Computed values

detailed balance with unit sticking on RPBE//rev-vdW-DF2 predicts that Ru(0001) with adsorbed BH$_{2}$OC(CF$_{3}$)(CHC(CF$_{3}$)(O)) (remark: the same calculation in rev-vdW-DF2 missed its lab check on binding energies) has a common logarithm of the desorption rate coefficient k$_{des}$ in s⁻¹ at 200 °C of 9.6, a common logarithm of the desorption rate coefficient k$_{des}$ in s⁻¹ at 300 °C of 11.2 and a common logarithm of the desorption rate coefficient k$_{des}$ in s⁻¹ at 400 °C of 12.4.

CCSD(T)//ωB97X-D3(BJ) predicts that the gas-phase dissociative ionization e⁻ + Se(NH2)2 → Se(NH2)⁺ + NH2 + 2 e⁻ (remark: not checked against measurements) has a thermochemical threshold at 0 K of 10.80 eV.

r²SCAN predicts that polar orthorhombic HfO$_{2}$ (space group 29) with a cation-site Ti fraction of 6.25% (one Hf$_{30}$Ti$_{2}$O$_{64}$ quasi-random supercell as a single-domain (111) film, equibiaxial strain of -3%, Voigt axes set with 1 on the long axis and 3 on the polarization vector counted from the fluorite structure) (remark: not checked against measurements) has a stiffness coefficient C44 of 97 GPa, a stiffness coefficient C55 of 104 GPa and a stiffness coefficient C66 of 148 GPa.

r2SCAN+rVV10 predicts that a free-standing (100) film of 6 cation layers cut from body-centred tetragonal (P42/mnm) GaN (hkl relative to a 5.5 Å × 5.5 Å × 3.2 Å cell, unpassivated) (remark: this method missed its lab check) has a (d_1,2 − d$_{bulk}$)/d$_{bulk}$ for cation planes numbered from the surface (mean over both sides of the slab) of -4.2 %, a (d_2,3 − d$_{bulk}$)/d$_{bulk}$ for cation planes numbered from the surface (mean over both sides of the slab) of -1.0 % and a (d_3,4 − d$_{bulk}$)/d$_{bulk}$ for cation planes numbered from the surface (mean over both sides of the slab) of -0.5 %.

rev-vdW-DF2//r2SCAN+rVV10 gives the etch step *Pt + *Br → PtBr(g) (the Pt is an adatom, and takes Br from the terrace) on Pt(111) with 0.9×10¹⁴ Br/cm² on its terrace (surface unit cell of 1.07 nm²) (remark: not checked against measurements; another form of the site takes a further ligand with no barrier; its electronic state is in doubt; the saddle may be that of another motion) a barrier height of 0.20 eV and an activation energy of the reverse reaction, measured from the adsorbed products of 0.60 eV.

one-shot HSE06 on r2SCAN+rVV10 orbitals and geometries gives a slab model of the orthorhombic Pca21 ZrO$_{2}$ (011) surface (free-standing, 6 cation layers) (polar axis along c, 1×2 supercell, 1 O²⁻ transferred from the negative to the positive surface per 76 Å²) (remark: not checked against measurements; rough, as the bare film leaves this phase) a formation energy per surface charge pair, referenced to the bare film (negative values are favorable) of 3.026 eV.

PBEsol ΔSCF on r2SCAN+rVV10 geometries predicts that a C atom (in C9H24HfN3; bonded to 3 H and C; one of 3 alike) of the adsorbed product of the step O-H* + Hf(NEtMe)4 → O-Hf(NEtMe)3* + HNEtMe on hydroxyl-covered β-Ga$_{2}$O$_{3}$(010) slab with 5.8 terminal and 5.8 bridging OH per nm² of surface (coverage = 0.73/nm2) (remark: its lab check passed, but had no case like this; the product may have lower forms) has a C 1s core-electron binding energy (CEBE) from the adsorbate-free substrate's vacuum level on a scale anchored to one measured line of 289.30 eV.

rev-vdW-DF2 predicts that NH$_{2}$ adsorbed on NH-precovered Mo(110) with 7.1 NH per nm² (1.12 nm² surface supercell) (remark: the layer has a lower arrangement that the search missed; the search may have missed a lower arrangement of the layer) has a q$_{ads}$ (Bader) of -0.50 e, a ΔWF on adsorption of -0.18 eV and a top harmonic vibrational frequency of the adsorbed species of 3398 cm-1.

HSE06 ΔSCF gives an added C atom (bonded to 1 H at 1.09 Å and 3 O at 1.39 to 1.42 Å; 0.6 Å into the amorphous InGaZnO4 from the interface) at C on O's site with added H (charge +3; 0.3 Å into the amorphous InGaZnO4 from the interface) in a stack of non-crystalline Al$_{2}$O$_{3}$ layer over a non-crystalline InGaZnO$_{4}$ underlayer (remark: atoms' shifts narrowly missed their lab check; one small model of the interface; includes a wider rearrangement of the stack; atoms move off their sites; a lower structure may be missing) a C 1s BE vs. amorphous InGaZnO$_{4}$ VBM (calibrated to one measured line) of 286.95 eV.

GGA-PBEsol gives Tl$_{11}$Cd$_{2}$Cs$_{5}$ (space group Amm2) (r2SCAN cell and atomic positions, with b > c > a) a specific Sharvin conductance, (111) plane of 0.196 ×10¹⁵ S/m².

r2SCAN with semicore states gives a Zn atom (bonded to 4 O at 1.94 to 2.19 Å) in a-Ga-Zn-O (cation ratio Ga:Zn = 1:5) (melt-quench model no. 1, without defects) (remark: such values missed their lab check; a learned potential made the glass) a ⁶⁷Zn NQCC (C_Q) of 23.9 MHz.

optB88-vdW//rev-vdW-DF2 gives N(CH$_{3}$)$_{2}$_ads on rhodium (111) (remark: the same calculation in rev-vdW-DF2 missed its lab check) a ΔE$_{f}$ (vs. CH$_{4}$(g), NH$_{3}$(g), H$_{2}$(g)) of 1.10 eV.

PW6B95-D3(BJ)//ωB97X-D3(BJ) (ωB97X-V for some structures) gives the gas-phase addition MoOF4 + NH3 → Mo(NH2)(OH)F4 (remark: not checked against measurements) an enthalpy of activation at 298 K (singlet pathway, from separated reactants) of 142.9 kJ/mol.

r²SCAN predicts that wurtzite-structure AlN alloyed with B at 16.7% cation-site occupancy, B atoms filling entire columns along c (Al$_{40}$B$_{8}$N$_{48}$ supercell, zero stress) (remark: the same calculation in r2SCAN+rVV10 missed its lab check) has a squared thickness-mode coupling factor k_t² of 5.3 %.

PBE0-D3(BJ) predicts that the gas-phase reaction [BMe2Br]2 → 2 BMe2Br (remark: not checked against measurements; the dimer is a loose pair) has a dissociation enthalpy ΔH at 298 K of 13.2 kJ/mol and a ΔS$_{rxn}$ at 298 K and 1 bar of 152 J/(mol K).

r2SCAN+rVV10 gives one Au atom on a free-standing trigonal-prismatic (1H) WS$_{2}$ monolayer with two adjacent S top-bottom pairs missing (remark: this method missed its lab check) a transition-state energy for penetration relative to the free atom of -0.50 eV, a formation energy of the pass-through transition state, referenced to bulk Au of 3.32 eV and an energy at the through-sheet saddle point with respect to an adatom on the defect-free sheet of 0.47 eV.

HISS predicts that Pd on Hf's site in monoclinic HfO2 (space group P21/c) (net spin 1 μB at charge -3 and 0 μB at charge -4) (remark: it has rearranged away from the named sites; a lower electronic state was found; one vibration describes it poorly; such values missed their lab check) has a HR factor, q = -3, starting at the q = -4 geometry of 92, a ħΩ (charge -3, -3/-4 configuration coordinate) of 21 meV, a HR factor, q = -4, starting at the q = -3 geometry of 82 and a ħΩ (charge -4, -3/-4 configuration coordinate) of 23 meV.

scalar-relativistic r2SCAN predicts that a free pair of neutral neon and yttrium atoms (lowest electronic state found, unrestricted calculation) (remark: spin-contaminated, so the true ground state's may differ) has a net number of unpaired spins at a separation of 2.2 Å of 1, a net number of unpaired spins at a separation of 2.4 Å of 1, a net number of unpaired spins at a separation of 2.6 Å of 1, a net number of unpaired spins at a separation of 2.8 Å of 1, a net number of unpaired spins at a separation of 3 Å of 1 and a net number of unpaired spins at a separation of 3.25 Å of 1.

LAK on r2SCAN geometries gives a Ga atom (bonded to 4 O; 3.66 Å from the defect) at interstitial H (charge -1; as a hydroxyl; nearest metals In at 2.6 Å, In at 2.6 Å, In at 3.2 Å, Ga at 3.2 Å and In at 3.3 Å) in a-In-Ga-O (cation ratio In:Ga = 3:1) (remark: such values missed their lab check; a learned potential made the glass; it may ionize in a larger cell; metals trap two of the electrons, and in HSE06 such forms are almost never as stable as charge +1) a ⁷¹Ga quadrupole coupling C_Q (eQV_zz/h) of -14.5 MHz.

GGA-PBEsol gives Ruddlesden-Popper Sr2ZrO4 ((001) film at 0% biaxial strain, space group P42/ncm) (remark: not checked against measurements) a minimum Γ-point optical phonon wavenumber (28-atom cell, without LO/TO splitting) of 38 cm-1 and a highest Γ-point optical phonon frequency (28-atom cell, without LO-TO splitting) of 783 cm-1.

harmonic transition-state theory on rev-vdW-DF2 gives the surface reaction CH$_{2}$C(CH$_{2}$)NH$_{2}$(ads) → CH$_{2}$C(CH)NH$_{2}$(ads) + H(ads) on the Mo/N-terminated (001) plane of β-Mo$_{2}$N (remark: this method missed its lab check on barriers; the program warned about an electronic state) a base-10 logarithm of the forward reaction rate constant in s⁻¹ at 200 °C of 8.4, a base-10 logarithm of the forward reaction rate constant in s⁻¹ at 300 °C of 9.2, a base-10 logarithm of the forward reaction rate constant in s⁻¹ at 400 °C of 9.7 and a base-10 logarithm of the per-site reverse rate constant in s⁻¹ at 300 °C and unit coverages of 6.1.

PBEsol ΔSCF on r2SCAN geometries predicts that Ge on N's site in beta-Si3N4 (space group P63/m) (charge -1, on the N site with 3 Si at 1.73 to 1.74 Å, atom: N with 3 Si at 1.69 to 1.77 Å, 2.8 Å from the defect) (remark: such values missed their lab check) has a ΔE$_{B}$(N 1s) relative to the same site in the perfect lattice of -1.05 eV and a N 1s XPS chemical shift vs. the mean of all nitrogen sites in the defect-free crystal of -0.95 eV.

ωB97M-V//r2SCAN+rVV10 predicts that the reaction Ti(hfac)3* + Hhfac(g) → Ti(hfac)4* + H* (on O) at a top Ti atom (originally bonded to 5 O) on bare rutile TiO2(110) (1.15 nm² cell) (remark: not checked against measurements; a state may be metastable; crowded by its periodic images; sensitive to the slab's thickness) has a reaction energy of ligand uptake of -0.57 eV.

GGA-PBEsol predicts that the antipolar Pbca phase of ZrO$_{2}$ with 25% Ce substitution on the cation sublattice (0 GPa, Zr$_{24}$Ce$_{8}$O$_{64}$ quasirandom supercell, single configuration) has a smallest pseudocubic lattice constant of 5.148 Å, a length of the middle pseudocubic axis of 5.176 Å and a largest of the three pseudocubic cell lengths of 5.305 Å.

B3LYP-D4/C-PCM gives the intermediate in the aqueous cleavage of the Si-Cl bond of SiCl(OH)2-Cl by HF (3 further explicit waters, etchant at 1 mol/L, associative path; at this point: adduct) a d(Si–Cl) for the bond to the leaving group of 2.095 Å, a silicon–fluorine distance in the new bond of 1.654 Å and an angle between the newly bound group and the leaving group at the reaction center of 94 deg.

LDA gives Ge-doped layered hexagonal Al$_{0.67}$Sc$_{0.33}$N with charge-compensating cation vacancies (Ge on 12.5%, vacancies on 4.17% of cation sites), layers held flat (0 GPa, Al$_{24}$Sc$_{16}$Ge$_{6}$N$_{48}$ quasirandom supercell, single configuration) (remark: not checked against measurements) a unit-cell parameter a of 3.417 Å and a c of 4.259 Å.

r2SCAN+rVV10 predicts that a surface Al atom (bonded to 6 Ni and 3 Al, and to F of the adsorbate; 0.2 Å above the adsorbate-free surface's top heavy atom; one of 4 alike) beside intact adsorbed MoF6 on clean (110)-oriented NiAl surface (coverage = 1.08/nm2) (remark: partly dissociated, with a bond stretched by over 18%) has a shortest Al–Ni bond length of 2.47 Å, a length of the longest aluminum–nickel bond of 2.66 Å, an Al-Al bond length (min) of 2.83 Å, a longest Al-Al bond distance of 2.99 Å and a distance from surface Al to the bonded F atom of the adsorbate of 1.82 Å.

scalar-relativistic r2SCAN predicts that an isolated pair of neutral Ni and Cu atoms (lowest electronic state found, the interaction energy over the bare nuclei's repulsion) (remark: not checked against measurements) has a Coulomb screening function at an internuclear distance of 1.2 Å of 0.00299, a Coulomb screening function at an internuclear distance of 1.3 Å of 0.00190, a Coulomb screening function at an internuclear distance of 1.4 Å of 0.00115, a Coulomb screening function at an internuclear distance of 1.5 Å of 0.000638, a Coulomb screening function at an internuclear distance of 1.6 Å of 0.000287 and a Coulomb screening function at an internuclear distance of 1.8 Å of -0.000118.

PBE0-D3(BJ) on r2SCAN+rVV10 geometries gives one HF molecule in Si$_{27}$C$_{18}$O$_{45}$H$_{54}$ model of porous organosilicate glass (SiCOH) with two methyls for every three silicon atoms (at the bottleneck of one simulation cell, centered 2.25 Å from the nearest atom of the unperturbed glass, shortest guest–host contact F···H 2.40 Å) (remark: not checked against measurements; the glass is a bond-switching model; the top is approximate, as no saddle converged) an activation energy for permeation, from the gas phase to the top of the easiest path through the glass of -0.24 eV and a percolation barrier for diffusion through the glass, measured from the deepest site of 0.21 eV.

PBEsol + dilute-defect thermodynamics with r2SCAN vibrations predicts that Sc substituting for Al and paired with an Al self-interstitial in ScAl$_{2}$ (space group Fd$\bar{3}$m) (lowest-energy configuration found) (remark: not checked against measurements) has a lg c$_{d}$ at thermal equilibrium, 400 °C, stoichiometric material, c$_{d}$ per lattice site of -28.5, a log10 of the equilibrium defect concentration per lattice site at 400 °C with 0.2 at.% excess Al of -33.1 and a log10 of the equilibrium defect concentration per lattice site at 400 °C with 0.2 at.% excess Sc of -23.9.

r2SCAN+rVV10 predicts that Mo single atom + 2 V_S (adjacent, both top layer) in free-standing 1H-WS$_{2}$ monolayer (remark: not checked against measurements; assumes that the spin changes freely) has a penetration barrier from above, relative to the landing site of 4.28 eV and a bottom-to-top penetration barrier (E$_{b}$) from the as-landed adsorbed state of 1.69 eV.

detailed balance with unit sticking on RPBE//rev-vdW-DF2 gives HCl adsorbed on Al-terminated RuAl(100) (remark: the same calculation in rev-vdW-DF2 missed its lab check on binding energies) a common logarithm of the desorption rate coefficient k$_{des}$ in s⁻¹ at 200 °C of 13.8, a common logarithm of the desorption rate coefficient k$_{des}$ in s⁻¹ at 300 °C of 13.8 and a common logarithm of the desorption rate coefficient k$_{des}$ in s⁻¹ at 400 °C of 13.8.